First-principles data

MgSiO3 in non-crystalline form, reaction Mg-O + H2 → Mg-H + H-O of one molecule with one Mg-O bond, at one 2.02 Å bond picked for a low product, with the attacked Mg bonded to 5 O, and the leaving O to 1 Si and 2 Mg at angles of 91° and 137° to the bond, with the molecule beside it, before it reacts by r2SCAN+rVV10 (remark: a learned potential made the glass; other bonds change too) -> Mg–O distance (attacked atom to leaving atom) 2.02 Å, d(Mg–H) between the attacked atom and the attacking atom from the molecule 2.34 Å, H···H distance (attacking atom of the molecule to transferred atom) 0.75 Å, separation between the departing oxygen and the hydrogen being transferred 3.11 Å